First-principles data

gaseous [Hf(iPr)4]2 / PBE0-D3(BJ) / shortest Hf-C bond length (center to ligand): 2.206 angstrom / longest Hf–C coordination distance at the Hf center: 2.227 angstrom / intrinsic atomic orbital charge on the central Hf: 1.42 e / net Bader charge on the Hf center: 2.22 e / intramolecular distance between the two central atoms: 5.052 angstrom
breakdown of CHCCHCHCC already adsorbed on ruthenium (101̄1) into CCHCHCC* and CH* / harmonic transition-state theory on optB88-vdW//rev-vdW-DF2 (remark: the same calculation in rev-vdW-DF2 missed its lab check on barriers) / log10 of the rate constant of the forward reaction in s⁻¹ at 200 °C: 3.2 / log10 of the rate constant of the forward reaction in s⁻¹ at 300 °C: 5.0 / log10 of the rate constant of the forward reaction in s⁻¹ at 400 °C: 6.4 / lg(k_rev/s⁻¹) at 300 °C, site-normalised, unit coverages: -0.2
amorphous In-Ga-Zn-O (In:Ga:Zn = 3:1:2), O atom (bonded to 3 In and 1 Zn; 2.88 Å from the defect) at an O vacancy holding two H (charge 0; as two H on metals; the missing O was bonded to 4 In; nearest metals In at 1.9 Å, In at 2.2 Å, In at 2.4 Å, In at 2.4 Å and Ga at 3.4 Å) / r2SCAN meta-GGA (remark: not checked against measurements; a learned potential made the glass; with the core hole its sign may differ) / initial-state ΔBE(O 1s) vs. the O mean in the defect-free film: -0.11 eV / O 1s binding energy shift without final-state effects, relative to the same atom in the absence of the defect: -0.13 eV
e + Co(CO)(NO)(N₂) → CO + Co(NO)(N₂)+ + 2e (dissociative ionization, gas phase) / r2SCAN-D4//ωB97X-D3(BJ) (remark: not checked against measurements) / minimum energy thermochemically required for the reaction at 0 K: 9.34 eV